DFT results

gaseous ScCl2(OtBu), name: (tert-butoxo)dichloroscandium
functional: ωB97M-V//ωB97X-D3(BJ)
Sc(3d) character of the attached electron's orbital at the anion's equilibrium geometry: 56 %
Sc(4s) character of the attached electron's orbital at the anion's equilibrium geometry: 29 %
share of the attached electron's orbital in the relaxed anion not accounted for by the isolated atoms' occupied shells: 14 %
r_rms (added-electron orbital, anion at its optimized geometry): 1.7 Å